{"formula": "tetragonal MgV₂O₄", "sg": "I4₁/a", "case": "temperature: 600", "xc": "Boltzmann equation in the hybrid HSE06", "remark": "without scattering by spins", "orientation-averaged phonon thermal conductivity at 600 K calculated with the HSE06 hybrid functional [W/mK]": 13.7, "lattice contribution to the thermal conductivity at 600 K, minimized over direction (Boltzmann equation, HSE06 hybrid functional) [W/mK]": 13.64, "anisotropy factor κ_lat(max)/κ_lat(min) at T = 600 K from the BTE with the HSE06 hybrid functional": 1.01}
{"formula": "andalusite (Al₂SiO₅)", "case": "temperature: 600", "xc": "Boltzmann equation in the hybrid HSE06", "orientation-averaged phonon thermal conductivity at 600 K calculated with the HSE06 hybrid functional [W/mK]": 5.3, "lattice contribution to the thermal conductivity at 600 K, minimized over direction (Boltzmann equation, HSE06 hybrid functional) [W/mK]": 3.68, "anisotropy factor κ_lat(max)/κ_lat(min) at T = 600 K from the BTE with the HSE06 hybrid functional": 1.80, "average fractional linewidth Γ/ω at T = 600 K from the HSE06 phonon BTE [%]": 4.63, "ratio of coherences' conductivity κ_C to total lattice thermal conductivity at 600 K (Boltzmann equation, HSE06) [%]": 24.47}